r²SCAN predicts that Na$_2$GaRhO$_4$ [P2/m, No. 10] has a ΔE$_{hull}$ of 2 meV/atom, a crystal binding energy relative to isolated atoms of 4.43 eV per atom and a mass per unit volume of 5.59 g cm⁻³.
r²SCAN gives Y$_2$RuGa$_6$ [P$\bar{3}$m1, No. 164] a mean imaginary part of the interband dielectric function from 800 to 2500 nm of 46.
r²SCAN predicts that LiRu2B2 [P4/mbm] has a V$_{zz}$ at the Li nucleus of -0.09 ×10²¹ V/m², an EFG asymmetry parameter η at the Li site of 0.00, an absolute value of the nuclear quadrupole coupling constant of lithium of 0.083 MHz, a maximum lithium nuclear quadrupole resonance (NQR) frequency of 0.041 MHz, a V$_{zz}$ at the Ru nucleus of 2.08 ×10²¹ V/m² and an EFG asymmetry parameter η at the Ru site of 0.69.
r²SCAN+rVV10 gives Ir-193 Mossbauer data on RbPbIrBr$_6$ [P$\bar{3}$1c, No. 163] an isomer shift (IS) at the Ir site relative to Ir metal of -2.02 mm/s.
r²SCAN+rVV10 predicts that RbSi$_3$As$_3$ [Pbam, No. 55] has a computed lowest direct bandgap of 1.63 eV.
r²SCAN gives Ni$_2$Pd [I4/mmm, No. 139] a ρλ product along the least favorable axis of 8.48 ×10⁻¹⁶ Ω m² and a spin polarization P of the electric current of 26 %.
r²SCAN+U predicts that Cd$_3$NpO$_6$ [R$\bar{3}$, No. 148] has a ΔE$_{hull}$ of 3 meV/atom and a mass per unit volume of 7.74 g cm⁻³.
r²SCAN gives ScCuAl$_5$ [P4/mmm, No. 123] a ρλ product along the least favorable axis of 21.7 ×10⁻¹⁶ Ω m².